- Ta2V3Sn (P63/mmc), neutral H interstitial, 36-atom cell: r2SCAN meta-GGA density of states within about 0.4 eV of the Fermi level 1.006 states/eV per atom
- Sr3ZnIn (Cmcm), (010) surface, 10.8 Å film: HSE06 hybrid DFT (remark: doubtful: it includes the strain energy of another functional's geometry) surface energy 0.31 J/m2
- Sc5N4 (#166), phosphorus substitutional on nitrogen (site 1 of 2), P doping level: 6.25%: HLE17 density of states within about 0.4 eV of the Fermi level 0.365 states/eV per atom
- NaCdSb (#129), neutral cadmium antisite on the antimony site, supercell size: 24 atoms, reference: pure elements: r2SCAN+D3(BJ) (remark: doubtful: it includes the strain energy of another functional's geometry) formation energy 1.66 eV
- Cs2SeF2Cl4 (#139), antimony substitutional on selenium, site fraction 1/4: r2SCAN meta-GGA lattice constant a 7.152 Å, lattice constant c 10.32 Å, mean distance from the doped site to its 2 nearest neighbours 2.030 Å, change in volume per atom 0.893 %
- In2MnZr2S6 (#12): SevenNet-0 (machine-learned potential) (remark: not the ground state; without LO-TO splitting) highest zone-center phonon frequency 287 cm-1
- Rb3MnH5 (#140), neutral vacant manganese site, 36 atoms per supercell: r2SCAN+rVV10 (remark: not the ground state) net spin moment of the cell 13 μB, largest spin moment on one atom 3.731 μB
- Zn3Mo2O9 (#11), cadmium substitutional on zinc (site 3 of 3), site fraction 1/6: HSE06 hybrid DFT calculated widest gap near the Fermi level 4.455 eV, calculated gap between filled and empty levels 4.455 eV
- Ge9Si5 (#44), boron substitutional on germanium (site 1 of 9), site fraction 1/18: r2SCAN meta-GGA (remark: doubtful: it includes the strain energy of another functional's geometry) substitution energy 0.96 eV
- SrPbSe2(110) surface (#123), film 9.2 angstroms in thickness: DFT (PBEsol) electron affinity 3.37 eV
- TlCuSe (#129), free-standing 2D crystal, 1L: rev-vdW-DF2 electron affinity 2.89 eV
- RuAl6Si2(10-10) surface (#189), film 11.7 angstroms in thickness: PET-OMAD-S (machine-learned potential) surface energy 0.99 J/m2
- In7P6As (#160), lead substitutional on indium (site 2 of 7), site fraction 1/21: r2SCAN meta-GGA (remark: doubtful) substitution energy 1.59 eV
- Mg2Pt4Pd2B(101) surface (#139), film 4.6 angstroms in thickness: HSE06 hybrid DFT (remark: doubtful: it includes the strain energy of another functional's geometry) surface energy 1.64 J/m2
- rhombohedral LaNiO3, lithium substitutional on nickel, site fraction 1/8: r2SCAN meta-GGA density of states within about 0.4 eV of the Fermi level 0.099 states/eV per atom, spin polarisation near the Fermi level 69.69 %, net spin moment of the cell 5 μB, largest spin moment on one atom 1.055 μB
- TiNbCN (C2/m), W substituting for Ti (next to 5 C and 1 N), 1 in 12: r2SCAN meta-GGA (remark: doubtful) substitution energy 2.69 eV
- CsRbBi2S4(100) surface (#5), film 19.6 angstroms in thickness: r2SCAN meta-GGA electron affinity 2.86 eV
- AlB2-type YSi2: HSE06 hybrid DFT density of states within about 0.4 eV of the Fermi level 0.451 states/eV per atom
- Cu2NiSiO5 (#12): r2SCAN meta-GGA largest spin moment on one atom 1.699 μB
- Mg2Cd3SeTe4(11-20) surface (#160), film 6.8 angstroms in thickness: DFT (PBEsol) surface energy 0.33 J/m2
- V4Ni3 (#191): r2SCAN+rVV10 formation energy -0.19 eV/atom
- Zr2V3Cr (R-3m), Ta substituting for Zr, 1 in 8: r2SCAN meta-GGA density of states within about 0.4 eV of the Fermi level 1.266 states/eV per atom
- Sr2PdAuIn4 (Amm2), (010) surface, 11.4 Å film: r2SCAN meta-GGA surface energy 0.89 J/m2
- CsSc3Cu2Te6 (#12), neutral vacant copper site, supercell size: 36 atoms, reference: pure elements: DFT-LDA (remark: doubtful: it includes the strain energy of another functional's geometry) formation energy 0.32 eV
- CaMgHg2Zn3S7 (#8): r2SCAN meta-GGA hole mass (harmonic mean over directions) 0.584 m_e, energy of mixing from Mg2Hg2Zn3S7 and Ca2Hg2Zn3S7 in the Cm structure 5.113 meV/atom
- TaZn3(0001) surface (#194), film 11.1 angstroms in thickness: HSE06 hybrid DFT work function 4.15 eV
- BaPd2Al(100) surface (#59), film 4.3 angstroms in thickness: MS-PBEl density of states within about 0.2 eV of the Fermi level 0.250 states/eV per atom
- MoGe2O6 (C2/c), (001) surface, 10.6 Å film: r2SCAN meta-GGA surface energy 0.65 J/m2
- LaMnRuP2(100) surface (#119), film 6.0 angstroms in thickness: HSE06 hybrid DFT (remark: doubtful) work function 3.56 eV
- MgZn2Se3(100) surface (#119), film 4.0 angstroms in thickness: HSE06 hybrid DFT ionization energy 6.64 eV
- chalcopyrite MgSiP2 (#122), tantalum substitutional on magnesium, site fraction 1/10: r2SCAN meta-GGA substitution energy 3.06 eV
- SnHgSe2 (R3m), sheet, 1 layer: r2SCAN+D3(BJ) mean distance to the nearest neighbour 2.677 Å, height between the outermost atoms 5.071 Å, lattice constant a 4.217 Å